Simulation summary

Formula & Space group & Functional & Mixing energy relative to Mg$_2$PbS$_3$ and Mg$_2$PbSe$_3$ in the P-3m1 structure [meV per atom] \\
\hline
PbMg$_2$Se$_2$S & C2/m, no. 12 & LDA & 3.216 \\